Computed values

rev-vdW-DF2 predicts that an ordered monolayer of the thiol C8H18S (R-SH → RS* + ½ H2, R = octyl) on bare Pd(111) (4.36 molecules per nm², 2 per cell) (remark: r2SCAN+rVV10's magnetism here may be an artefact) has a number of gauche bonds in the tails of 0 per cell, a mean number of bonds to the surface of 2.5 per molecule and a mean bond length from the molecule's S to the surface's Pd of 2.39 Å. rev-vdW-DF2 gives an ordered monolayer of the thiol C6H5F9S (R-SH → RS* + H*, R = 1H,1H,2H,2H-perfluorohexyl, H* on a surface anion) on pristine anatase TiO2(101) (3.45 molecules/nm², 2 per cell) (remark: protons moved, so the layer isn't quite the equation's product) a number of gauche bonds in the tails of 0 per cell, a mean number of bonds to the surface of 1 per molecule and a mean bond length from the molecule's S to the surface's Ti of 2.79 Å. rev-vdW-DF2 gives an ordered monolayer of the alkene C13H26O (Ge-H* + R-CH=CH2 → Ge-CH2CH2R*, R = 11-hydroxyundecyl) on hydrogen-terminated germanium (100) 2×1 surface with one hydrogen atom on every dimer atom (3.13 molecules/nm², 1 per cell) a number of gauche bonds in the tails of 0 per cell, a mean number of bonds to the surface of 1 per molecule and a bond length from the molecule's C to the surface's Ge of 2.01 Å. rev-vdW-DF2 gives an ordered monolayer of the phosphonic acid C8H19O3P (R-PO(OH)2 → RPO3* + H2, R = octyl) on clean nickel (111) surface (4.81 molecules/nm², 1 per cell) a number of gauche bonds in the tails of 0 per cell, a mean number of bonds to the surface of 4 per molecule and a mean bond length from the molecule's O to the surface's Ni of 1.99 Å. rev-vdW-DF2 predicts that an ordered monolayer of the carboxylic acid C11H5F17O2 (R-COOH → RCOO* + H*, R = 1H,1H,2H,2H-perfluorodecyl, H* on a surface anion) on bare (100) surface of MgO (3.25 molecules/nm², 2 per cell) has a number of gauche bonds in the tails of 0 per cell, a mean number of bonds to the surface of 2 per molecule and a mean bond length from the molecule's O to the surface's Mg of 2.09 Å. rev-vdW-DF2 gives an ordered monolayer of the amine C10H6F17N (R-NH2 → RNH2*, R = 1H,1H,2H,2H-perfluorodecyl) on bare tetragonal SrTiO3(001), TiO2-ended (2.2 molecules/nm², 2 per cell) a number of gauche bonds in the tails of 0 per cell, a mean number of bonds to the surface of 1 per molecule and a mean bond length from the molecule's N to the surface's Ti of 2.23 Å. rev-vdW-DF2 gives an ordered monolayer of the thiol C11H25NS (R-SH → RS* + ½ H2, R = 11-aminoundecyl) on bare (100) surface of TiN (3.2 molecules/nm², 2 per cell) a number of gauche bonds in the tails of 0 per cell, a mean number of bonds to the surface of 2 per molecule and a mean bond length from the molecule's S to the surface's Ti of 2.63 Å. rev-vdW-DF2 predicts that an ordered monolayer of the sulfonic acid C4H10O3S (R-SO3H → RSO3* + ½ H2, R = butyl) on clean gold (111) surface (4.58 molecules/nm², 1 per cell) (remark: without the herringbone reconstruction) has a number of gauche bonds in the tails of 0 per cell, a mean number of bonds to the surface of 3 per molecule and a mean bond length from the molecule's O to the surface's Au of 2.37 Å. rev-vdW-DF2 gives an ordered monolayer of the phosphonic acid C18H39O3P (R-PO(OH)2 → RPO3H* + H*, R = octadecyl, H* on a surface anion) on clean α-Al2O3(1-102) surface (2.74 molecules/nm², 2 per cell) (remark: protons moved, so the layer isn't quite the equation's product) a number of gauche bonds in the tails of 0 per cell, a mean number of bonds to the surface of 2 per molecule and a mean bond length from the molecule's O to the surface's Al of 1.83 Å. rev-vdW-DF2 gives an ordered monolayer of the alkyne C6H10 (R-C≡CH → RCC* + ½ H2, R = butyl) on clean silver (111) surface (5.56 molecules/nm², 2 per cell) a number of gauche bonds in the tails of 0 per cell, a mean number of bonds to the surface of 3 per molecule and a mean bond length from the molecule's C to the surface's Ag of 2.28 Å. rev-vdW-DF2 gives an ordered monolayer of the carboxylic acid C12H22O2 (R-COOH → RCOO* + ½ H2, R = undec-10-enyl) on bare (110) surface of RuAl (3.99 molecules/nm², 1 per cell) (remark: r2SCAN+rVV10's magnetism here may be an artefact) a number of gauche bonds in the tails of 0 per cell, a mean number of bonds to the surface of 2 per molecule, a bond length from the molecule's O to the surface's Al of 1.92 Å and a bond length from the molecule's O to the surface's Ru of 2.13 Å. rev-vdW-DF2 predicts that an ordered monolayer of the phosphonic acid C11H26NO3P (R-PO(OH)2 → RPO3H* + H*, R = 11-aminoundecyl, H* on a surface anion) on bare monoclinic HfO2(001) (3.79 molecules per nm², 1 per cell) has a number of gauche bonds in the tails of 0 per cell, a mean number of bonds to the surface of 3 per molecule and a mean bond length from the molecule's O to the surface's Hf of 2.29 Å. rev-vdW-DF2 gives an ordered monolayer of the sulfonic acid C12H26O3S (R-SO3H → RSO3* + H*, R = dodecyl, H* on a surface anion) on bare (10-10) surface of AlN (4.32 molecules/nm², 2 per cell) a number of gauche bonds in the tails of 0 per cell, a mean number of bonds to the surface of 1.5 per molecule and a mean bond length from the molecule's O to the surface's Al of 1.85 Å. rev-vdW-DF2 predicts that an ordered monolayer of the thiol C11H22S (R-SH → RS* + ½ H2, R = undec-10-enyl) on clean iridium (111) surface (4.49 molecules/nm², 2 per cell) has a number of gauche bonds in the tails of 0 per cell, a mean number of bonds to the surface of 2.5 per molecule and a mean bond length from the molecule's S to the surface's Ir of 2.47 Å. rev-vdW-DF2 gives an ordered monolayer of the alcohol C12H26O (R-OH → RO* + H*, R = dodecyl, H* on a surface anion) on bare (110) surface of RuO2 (3.4 molecules/nm², 2 per cell) (remark: r2SCAN+rVV10's magnetism here may be an artefact; without spin, though the layer may be magnetic) a number of gauche bonds in the tails of 0 per cell, a mean number of bonds to the surface of 1 per molecule and a mean bond length from the molecule's O to the surface's Ru of 1.96 Å. rev-vdW-DF2 predicts that an ordered monolayer of the carboxylic acid C9H18O2 (R-COOH → RCOO* + H*, R = octyl, H* on a surface anion) on clean (001) surface of monoclinic ZrO2 (2.48 molecules/nm², 2 per cell) (remark: includes a rearrangement of the surface) has a number of gauche bonds in the tails of 0 per cell, a mean number of bonds to the surface of 2 per molecule and a mean bond length from the molecule's O to the surface's Zr of 2.21 Å.